DFT results

amorphous SiO2 with 4.1 OH per nm², reaction O-H* + Ru(EtCp)(dmpd) → O-Ru(EtCp)* + Hdmpd (Ru(EtCp)(dmpd) = (2,4-dimethylpentadienyl)(ethylcyclopentadienyl)ruthenium), 1.45 nm² cell by optB88-vdW//r2SCAN+rVV10 (remark: r2SCAN+rVV10 missed its lab check on barriers; an approximate top, which may be no true saddle; one patch of a glass that a learned potential made; the slab has a lower form) → reaction barrier from the adsorbed state 0.61 eV, ETS relative to the separated reactants -0.83 eV